DFT results

A neutral vanadium-site vacancy (v$_\text{V}$) (4-fold site) in MgV$_{4}$O$_{10}$ (P$\bar{1}$) (30-atom cell) was studied in EV93, where its net magnetic moment of the simulation cell (spin only) equals 0.976 μB and its largest on-site spin moment equals 0.577 μB.
Within mBEEF, Mn at the Sn position (Mn$_\text{Sn}$) in LiNbO3-type ZnSnO$_{3}$ (R3c) (1 in 8) is found to have a net magnetic moment of the simulation cell (spin only) of 3 μB and a largest on-site spin moment of 2.880 μB.
Within PBEsol, Pd at the Co position (Pd$_\text{Co}$) in Rb$_{2}$RhCo$_{2}$S$_{4}$ (Fmmm) (1 in 8) is found to have a net magnetic moment of the simulation cell (spin only) of 11 μB and a largest on-site spin moment of 1.071 μB.
Within r²SCAN, Ti at the vanadium position (Ti$_\text{V}$) in a sheet of V$_{2}$CdBr$_{6}$ (1 in 10) is found to have a net magnetic moment of the simulation cell (spin only) of 29 μB and a largest on-site spin moment of 2.714 μB.
Ga at the Fe position (Ga$_\text{Fe}$) in Ba$_{3}$FeO$_{4}$ (R$\bar{3}$c) (1 in 4) was studied in AM05+U (remark: doubtful), where its net magnetic moment of the simulation cell (spin only) equals 12.99 μB.
Sn at the Te position (Sn$_\text{Te}$) in B3 BeTe (1 in 27) was studied in PBEsol+SOC (remark: doubtful: the moment doesn't fit the electron count, so bands are partly filled on this k-mesh), where its net magnetic moment of the simulation cell (spin only) equals 1.31 μB, its largest on-site spin moment equals 0.309 μB and its magnitude of the largest atomic orbital magnetic moment equals 0.037 μB.
Within PBEsol+D3, a neutral Rb-site vacancy (V$_\text{Rb}$) in RbC$_{3}$O$_{3}$ (C2/m) (28-atom cell) is found to have a net magnetic moment of the simulation cell (spin only) of 0.973 μB and a largest on-site spin moment of 0.059 μB.
Within r2SCAN+rVV10, a neutral Co-site vacancy (V$_\text{Co}$) in shandite Co$_{3}$Sn$_{2}$Se$_{2}$ (28-atom cell) (remark: doubtful) is found to have a net magnetic moment of the simulation cell (spin only) of 13.33 μB.
Within r2SCAN+D3(BJ), Sn substituting for Se (site 2 of 2) in γ-InSe (R3m) (1 in 14) is found to have a net magnetic moment of the simulation cell (spin only) of 0.000 μB and a largest on-site spin moment of 0.000 μB.
Within BLYP, a neutral H interstitial in CsGeO6I (P312) (27-atom cell) is found to have a net magnetic moment of the simulation cell (spin only) of 1 μB and a largest on-site spin moment of 0.187 μB.
Within LDA (VWN), a neutral interstitial Li atom (Li$_\text{i}$) in YF$_{3}$ (P$\bar{3}$c1) (24-atom cell) is found to have a net magnetic moment of the simulation cell (spin only) of 1 μB and a largest on-site spin moment of 0.163 μB.
Within LDA, Sb substituting for Se in Al4C2SSe (I-4) (1 in 8) is found to have a net magnetic moment of the simulation cell (spin only) of 1 μB and a largest on-site spin moment of 0.480 μB.